## homogeneous gas reaction SiH₃N(CH₃)₂ + SiF₂ → CH₃N(CH₃)SiH₂SiHF₂ (bond insertion)
transition-state theory with Eckart tunneling on CCSD(T)//ωB97X-D3(BJ) results
remark: the same calculation in ωB97M-V missed its lab check on rates; may be far slower at low pressure
log10 of the rate constant in cm³ molecule⁻¹ s⁻¹ (100 °C, high-pressure limit): -25.3
log10 of the rate constant in cm³ molecule⁻¹ s⁻¹ (200 °C, high-pressure limit): -23.1
log10 of the rate constant in cm³ molecule⁻¹ s⁻¹ (300 °C, high-pressure limit): -21.6
log10 of the rate constant in cm³ molecule⁻¹ s⁻¹ (400 °C, high-pressure limit): -20.6

## gas-phase reaction MoO₂Br₂ + HI → MoO₂BrI + HBr
transition-state theory with Eckart tunneling on CCSD(T)//ωB97X-D3(BJ) results
remark: the same calculation in ωB97M-V missed its lab check on rates; its basis overbinds saddles with such heavy atoms, so the barrier is probably too low
log10 of the rate constant in cm³ molecule⁻¹ s⁻¹ (100 °C, high-pressure limit): -20.7
log10 of the rate constant in cm³ molecule⁻¹ s⁻¹ (200 °C, high-pressure limit): -19.2
log10 of the rate constant in cm³ molecule⁻¹ s⁻¹ (300 °C, high-pressure limit): -18.1
log10 of the rate constant in cm³ molecule⁻¹ s⁻¹ (400 °C, high-pressure limit): -17.3

## gas-phase reaction NbBr₅ + HCOOH → Nb(HCOO)Br₄ + HBr
transition-state theory with Eckart tunneling on ωB97M-V//ωB97X-D3(BJ) results
remark: this method missed its lab check on rates
log10 of the rate constant in cm³ molecule⁻¹ s⁻¹ (100 °C, high-pressure limit): -14.1
log10 of the rate constant in cm³ molecule⁻¹ s⁻¹ (200 °C, high-pressure limit): -14.1
log10 of the rate constant in cm³ molecule⁻¹ s⁻¹ (300 °C, high-pressure limit): -14.1
log10 of the rate constant in cm³ molecule⁻¹ s⁻¹ (400 °C, high-pressure limit): -14.0

## gas-phase SiH₂Cl₂ activation by RhCl(CO) through oxidative addition to yield Rh(SiH₂Cl)Cl₂(CO)
transition-state theory with Eckart tunneling on PBE0-D3(BJ)//ωB97X-D3(BJ) results
remark: the same calculation in ωB97M-V missed its lab check on rates; a lower saddle may exist; needs a change of spin, so may be far slower; overstated, as the saddle lies below the reactants; may be far slower at low pressure
log10 of the rate constant in cm³ molecule⁻¹ s⁻¹ (100 °C, singlet path, high-pressure limit): -11.5
log10 of the rate constant in cm³ molecule⁻¹ s⁻¹ (200 °C, singlet path, high-pressure limit): -12.1
log10 of the rate constant in cm³ molecule⁻¹ s⁻¹ (300 °C, singlet path, high-pressure limit): -12.5
log10 of the rate constant in cm³ molecule⁻¹ s⁻¹ (400 °C, singlet path, high-pressure limit): -12.8

## bimolecular gas-phase abstraction step H + Ga(CH₃)₃ → Ga(CH₂)(CH₃)₂ + H₂
transition-state theory with Eckart tunneling on ωB97M-V//ωB97X-D3(BJ) results
log10 of the rate constant in cm³ molecule⁻¹ s⁻¹ (100 °C, high-pressure limit): -14.6
log10 of the rate constant in cm³ molecule⁻¹ s⁻¹ (200 °C, high-pressure limit): -13.8
log10 of the rate constant in cm³ molecule⁻¹ s⁻¹ (300 °C, high-pressure limit): -13.2
log10 of the rate constant in cm³ molecule⁻¹ s⁻¹ (400 °C, high-pressure limit): -12.7

## the gas-phase ligand exchange Rh(CH2CHCH2)3 + SiH2I2 → Rh(CH2CHCH2)2I + SiH2ICH2CHCH2
transition-state theory with Eckart tunneling on r²SCAN-D4//ωB97X-D3(BJ) results
remark: not checked against measurements
log10 of the rate constant in cm³ molecule⁻¹ s⁻¹ (100 °C, high-pressure limit): -20.9
log10 of the rate constant in cm³ molecule⁻¹ s⁻¹ (200 °C, high-pressure limit): -19.9
log10 of the rate constant in cm³ molecule⁻¹ s⁻¹ (300 °C, high-pressure limit): -19.2
log10 of the rate constant in cm³ molecule⁻¹ s⁻¹ (400 °C, high-pressure limit): -18.8

## the gas-phase oxidative addition Mo(CH2CHCH2)Cp(CO) + H2 → MoH2(CH2CHCH2)Cp(CO)
transition-state theory with Eckart tunneling on ωB97M-V//ωB97X-D3(BJ) results
remark: this method missed its lab check on rates; in ωB97M-V at 300 °C it's limited by collisions, so only an upper bound; overstated, as the saddle lies below the reactants; may be far slower at low pressure
log10 of the rate constant in cm³ molecule⁻¹ s⁻¹ (100 °C, high-pressure limit): -8.8
log10 of the rate constant in cm³ molecule⁻¹ s⁻¹ (200 °C, high-pressure limit): -8.8
log10 of the rate constant in cm³ molecule⁻¹ s⁻¹ (300 °C, high-pressure limit): -8.7
log10 of the rate constant in cm³ molecule⁻¹ s⁻¹ (400 °C, high-pressure limit): -8.7

## silyl-transfer reaction HfF₄ + Si₂H₆ → Hf(SiH₃)F₃ + SiH₃F in the gas phase
transition-state theory with Eckart tunneling on ωB97M-V//ωB97X-D3(BJ) results
remark: not checked against measurements
log10 of the rate constant in cm³ molecule⁻¹ s⁻¹ (100 °C, high-pressure limit): -32.9
log10 of the rate constant in cm³ molecule⁻¹ s⁻¹ (200 °C, high-pressure limit): -28.9
log10 of the rate constant in cm³ molecule⁻¹ s⁻¹ (300 °C, high-pressure limit): -26.2
log10 of the rate constant in cm³ molecule⁻¹ s⁻¹ (400 °C, high-pressure limit): -24.3

## gas-phase ligand exchange Ta((CH3)3CN)(N(CH3)2)3 + Si2H6 → TaH((CH3)3CN)(N(CH3)2)2 + CH3N(CH3)SiH2SiH3
transition-state theory with Eckart tunneling on PBE0-D3(BJ)//ωB97X-D3(BJ) results
remark: not checked against measurements
log10 of the rate constant in cm³ molecule⁻¹ s⁻¹ (100 °C, high-pressure limit): -20.2
log10 of the rate constant in cm³ molecule⁻¹ s⁻¹ (200 °C, high-pressure limit): -19.4
log10 of the rate constant in cm³ molecule⁻¹ s⁻¹ (300 °C, high-pressure limit): -18.8
log10 of the rate constant in cm³ molecule⁻¹ s⁻¹ (400 °C, high-pressure limit): -18.4

## gas-phase ligand exchange Ir(EtCp)(cod) + Al(CH3)3 → Ir(CH3)(cod) + Al(EtCp)(CH3)2, cod: 1,5-cyclooctadiene
transition-state theory with Eckart tunneling on r²SCAN-D4//ωB97X-D3(BJ) results
remark: not checked against measurements
log10 of the rate constant in cm³ molecule⁻¹ s⁻¹ (100 °C, high-pressure limit): -31.0
log10 of the rate constant in cm³ molecule⁻¹ s⁻¹ (200 °C, high-pressure limit): -26.3
log10 of the rate constant in cm³ molecule⁻¹ s⁻¹ (300 °C, high-pressure limit): -24.2
log10 of the rate constant in cm³ molecule⁻¹ s⁻¹ (400 °C, high-pressure limit): -22.9

## gas-phase ligand exchange Pt(acac)2 + AlH(CH3)2 → PtH(acac) + Al(acac)(CH3)2, acac: acetylacetonate
transition-state theory with Eckart tunneling on PBE0-D3(BJ)//ωB97X-D3(BJ) results
remark: not checked against measurements; overstated, as the saddle lies below the reactants; the pair may be trapped as a complex
log10 of the rate constant in cm³ molecule⁻¹ s⁻¹ (100 °C, high-pressure limit): -12.7
log10 of the rate constant in cm³ molecule⁻¹ s⁻¹ (200 °C, high-pressure limit): -13.1
log10 of the rate constant in cm³ molecule⁻¹ s⁻¹ (300 °C, high-pressure limit): -13.4
log10 of the rate constant in cm³ molecule⁻¹ s⁻¹ (400 °C, high-pressure limit): -13.6

## gas-phase ligand-exchange reaction SiBr₄ + Al(CH₃)₃ → SiBr₃CH₃ + Al(CH₃)₂Br
transition-state theory with Eckart tunneling on PW6B95-D3(BJ)//ωB97X-D3(BJ) results
remark: not checked against measurements
log10 of the rate constant in cm³ molecule⁻¹ s⁻¹ (100 °C, high-pressure limit): -25.0
log10 of the rate constant in cm³ molecule⁻¹ s⁻¹ (200 °C, high-pressure limit): -22.9
log10 of the rate constant in cm³ molecule⁻¹ s⁻¹ (300 °C, high-pressure limit): -21.4
log10 of the rate constant in cm³ molecule⁻¹ s⁻¹ (400 °C, high-pressure limit): -20.4

## the gas-phase ligand exchange Al(CH3)3 + Si2H6 → AlH(CH3)2 + CH3SiH2SiH3
transition-state theory with Eckart tunneling on r²SCAN-D4//ωB97X-D3(BJ) results
remark: not checked against measurements
log10 of the rate constant in cm³ molecule⁻¹ s⁻¹ (100 °C, high-pressure limit): -25.9
log10 of the rate constant in cm³ molecule⁻¹ s⁻¹ (200 °C, high-pressure limit): -23.5
log10 of the rate constant in cm³ molecule⁻¹ s⁻¹ (300 °C, high-pressure limit): -21.9
log10 of the rate constant in cm³ molecule⁻¹ s⁻¹ (400 °C, high-pressure limit): -20.8

## the gas-phase reaction Si(CH3)2(N(CH3)2)2 + cyclo[OSiH2OSiH2OSiH2] → Si(CH3)2(N(CH3)2)(OSiH2OSiH2OSiH2N(CH3)2), second reactant: a molecular model of a siloxane ring of three Si; surface modeled: silica
transition-state theory with Eckart tunneling on PW6B95-D3(BJ)//ωB97X-D3(BJ) results
remark: not checked against measurements
log10 of the rate constant in cm³ molecule⁻¹ s⁻¹ (100 °C, high-pressure limit): -25.3
log10 of the rate constant in cm³ molecule⁻¹ s⁻¹ (200 °C, high-pressure limit): -23.6
log10 of the rate constant in cm³ molecule⁻¹ s⁻¹ (300 °C, high-pressure limit): -22.5
log10 of the rate constant in cm³ molecule⁻¹ s⁻¹ (400 °C, high-pressure limit): -21.7

## the gas-phase oxidative addition Pt(CH3)2 + CH3CH2I → Pt(C2H5)(CH3)2I
transition-state theory with Eckart tunneling on PBE0-D3(BJ)//ωB97X-D3(BJ) results
remark: the same calculation in ωB97M-V missed its lab check on rates; overstated, as the saddle lies below the reactants; may be far slower at low pressure; backside and radical paths weren't searched
log10 of the rate constant in cm³ molecule⁻¹ s⁻¹ (100 °C, high-pressure limit): -12.2
log10 of the rate constant in cm³ molecule⁻¹ s⁻¹ (200 °C, high-pressure limit): -12.8
log10 of the rate constant in cm³ molecule⁻¹ s⁻¹ (300 °C, high-pressure limit): -13.2
log10 of the rate constant in cm³ molecule⁻¹ s⁻¹ (400 °C, high-pressure limit): -13.4

## the gas-phase ligand exchange MoF6 + SiH2I2 → MoF5I + SiH2FI
transition-state theory with Eckart tunneling on r²SCAN-D4//ωB97X-D3(BJ) results
remark: not checked against measurements
log10 of the rate constant in cm³ molecule⁻¹ s⁻¹ (100 °C, high-pressure limit): -28.1
log10 of the rate constant in cm³ molecule⁻¹ s⁻¹ (200 °C, high-pressure limit): -25.3
log10 of the rate constant in cm³ molecule⁻¹ s⁻¹ (300 °C, high-pressure limit): -23.5
log10 of the rate constant in cm³ molecule⁻¹ s⁻¹ (400 °C, high-pressure limit): -22.2